DFT results

monoclinic BiS<sub>6</sub>SbY<sub>2</sub> (Pm)
functional: DFT-LDA
remark: doubtful: it includes the strain energy of another functional's geometry
alloy formation enthalpy from the P21/m parent compounds YSbS<sub>3</sub> and YBiS<sub>3</sub>: -0.359 meV per atom